Compound, Space group, Functional, Result
HoY3Ti4O14, C2/c, r2SCAN, density 5.49 g/cc; energy relative to competing phases 10 meV per atom
TlIn11Th2(BO3)14, R-3, r2SCAN, calculated band-gap energy 2.4 eV